{"formula": "ZrCuZn5", "sg": "No. 123", "case": "(111) slab", "xc": "DFT (r2SCAN)", "surface energy σ [J/m²]": 1.5}
{"formula": "SrMg16Al12", "sg": "No. 217", "case": "(211) slab", "xc": "DFT (r2SCAN)", "surface energy σ [J/m²]": 0.8}